Ba2ZnBiAs (P2_1/m)
functional: r2SCAN shifted to the HSE06 gap+SOC
theoretical absorption onset energy minus bandgap: 0.23 eV
threshold energy for direct absorption of 10 per micrometer: 1.38 eV
α_dir(589 nm): 29 per μm
η_max of an ideal 0.5 μm thick solar cell (direct transitions only): 16.6 %

La2Pd4ZnSb3 (P-4m2)
functional: r2SCAN meta-GGA
ρλ product along the least favorable axis: 32.5 ×10⁻¹⁶ Ω m²

La3ScSn2 (Immm)
functional: r2SCAN meta-GGA
absolute local spin moment on La including SOC: 0.24 μ_B
absolute local spin moment on Sc including SOC: 0.44 μ_B
total m_s (with SOC): 2.28 μB per formula unit

Ca4HgCdPb2 (R-3m)
functional: r2SCAN meta-GGA
formation energy from the elements: -0.6 eV per atom

Zr2MnPt (P4/mmm)
functional: r2SCAN meta-GGA
colour parameter L*: 79
a*: 5
CIELAB b*: 11
C* (CIELAB color): 11

Ti5GaSb3 (P6_3/mcm)
functional: r2SCAN meta-GGA
electric field gradient V_zz at Ga: 3.00 ×10²¹ V/m²
quadrupole asymmetry parameter for gallium: 0.00
size of the Ga NMR quadrupolar coupling C_Q: 12.4 MHz
position of the highest-frequency peak in the gallium NQR spectrum: 6.21 MHz
electric field gradient V_zz at Sb: -7.99 ×10²¹ V/m²
quadrupole asymmetry parameter for antimony: 0.62

TlSrSBr (R3m)
functional: r2SCAN+rVV10
energy above the ground-state hull: 47 meV/atom
cohesive energy E_c: 3.89 eV per atom
crystallographic density D_x: 5.26 g cm⁻³
formation energy with SOC: -1.637 eV per atom

AgTaO2(SeO3) (Pbcm)
functional: r2SCAN meta-GGA
incompressibility: 85 GPa

KLiTiTe3 (P2_1/m)
functional: r2SCAN+rVV10
DOS at the Fermi level (SOC included): 0.06 per eV per atom

Mg4Pd2Ga3 (C2/m)
functional: r2SCAN meta-GGA
d_NN(Pd–Ga): 2.61 Å
d_NN(Mg–Pd): 2.68 Å

MgGe2VO6 (P2_1/c)
functional: r2SCAN+U
rigidity modulus: 56.4 GPa
E: 147 GPa
Poisson's ratio ν: 0.30
crystallographic density D_x: 4.54 g cm⁻³
K: 121 GPa
A^U: 0.17

C20S2F14 (C2/m)
functional: r2SCAN+rVV10 shifted to the HSE06 gap
static refractive index n(0): 1.91
ion-clamped dielectric constant: 3.64
refractive index at a wavelength of 589 nm: 2.04
optical anisotropy Δn in the long-wavelength limit: 0.679
birefringence (λ = 589 nm): 0.857
threshold energy for direct absorption of 1 per micrometer: 2.71 eV